Simulation summary

## Ni3Sn (space group Pmmn), (100) surface, t_film = 4.2 Å
LDA results
remark: doubtful: it includes the strain energy of another functional's geometry
surface energy: 2.00 J/m2

## Al3Sb2P (space group I-4m2), (100) surface, 4.2 Å film
PET-OMAD-S (machine-learned potential) results
surface energy: 0.60 J/m2

## FeB-type lanthanum monosilicide, (010) surface, t_film = 7.9 Å
PBE results
remark: doubtful: it includes the strain energy of another functional's geometry
surface energy: 0.82 J/m2

## lithium metagermanate (space group Cmc21), (100) surface, t_film = 14.4 Å
WC results
remark: doubtful: it includes the strain energy of another functional's geometry
surface energy: 0.68 J/m2

## InO4ScZn (space group R3m), (11-20) surface, t_film = 6.8 Å
r²SCAN results
remark: doubtful: it includes the strain energy of another functional's geometry
surface energy: 1.21 J/m2

## potassium fluorotitanate (space group P-3m1), (10-10) surface, t_film = 4.9 Å
r²SCAN results
surface energy: 0.27 J/m2

## GePb (space group F-43m), (110) surface, t_film = 4.5 Å
PBE results
surface energy: 0.41 J/m2

## CHf3N2 (space group Immm), (001) surface, t_film = 19.3 Å
LDA results
remark: doubtful: it includes the strain energy of another functional's geometry
surface energy: 3.13 J/m2

## zirconium dioxide (space group P42/nmc), (100) surface, t_film = 9.0 Å
r2SCAN+rVV10 results
remark: doubtful: it includes the strain energy of another functional's geometry
surface energy: 1.85 J/m2
experiment: ZrO2 (tetragonal, P42/nmc): mean surface energy 0.9 J/m² (powder, nanostructure, surface enthalpy, nanocrystalline, area from XRD crystallite size, oxide melt solution calorimetry)

## MoPt2-type Pt2V (space group Immm), (001) surface, t_film = 16.8 Å
WC results
remark: doubtful: it includes the strain energy of another functional's geometry
surface energy: 2.62 J/m2

## Al4As2GaP3 (space group Imm2), (100) surface, t_film = 4.0 Å
PET-OMAD-S (machine-learned potential) results
surface energy: 0.74 J/m2

## ilmenite potassium metaantimonate, (10-11) surface, t_film = 13.6 Å
r²SCAN results
surface energy: 0.73 J/m2

## Ge3PbSi2 (space group Imm2), (010) surface, t_film = 18.4 Å
MACE-MPA-0 (machine-learned potential) results
surface energy: 0.82 J/m2

## AsCuMg (space group P4/nmm), (001) surface, t_film = 6.3 Å
SevenNet-l3i5 (machine-learned potential) results
surface energy: 0.51 J/m2

## thallium antimony telluride (space group R-3m), (11-20) surface, t_film = 9.0 Å
PBE results
surface energy: 0.18 J/m2

## PbSe3Sn2 (space group P-3m1), (11-20) surface, t_film = 4.2 Å
r²SCAN results
remark: doubtful: it includes the strain energy of another functional's geometry
surface energy: 0.16 J/m2

## ZrCuSiAs (space group P4/nmm), (100) surface, 3.6 Å film
optB88-vdW results
remark: doubtful: it includes the strain energy of another functional's geometry
surface energy: 1.63 J/m2

## baddeleyite-type NNbO, (001) surface, t_film = 10.2 Å
SevenNet-l3i5 (machine-learned potential) results
surface energy: 1.24 J/m2

## Al4CuRu (space group P4/nmm), (100) surface, t_film = 10.3 Å
r2SCAN+SOC results
remark: doubtful: it includes the strain energy of another functional's geometry
surface energy: 1.46 J/m2

## L12-ordered Fe3Pt, (111) surface, t_film = 8.6 Å
PBEsol results
remark: doubtful: it includes the strain energy of another functional's geometry
surface energy: 2.48 J/m2

## C3Hf2Ta (space group Immm), (001) surface, t_film = 14.5 Å
rev-vdW-DF2 results
surface energy: 3.77 J/m2

## L1₁-ordered CuPt, (10-10) surface, t_film = 5.5 Å
PBE results
surface energy: 1.75 J/m2

## NaCl-type silver iodide, (110) surface, t_film = 8.5 Å
LDA results
remark: doubtful: it includes the strain energy of another functional's geometry
surface energy: 0.46 J/m2

## Ga2Ni3Sb2 (space group C2/m), (110) surface, t_film = 7.3 Å
PBE results
surface energy: 0.98 J/m2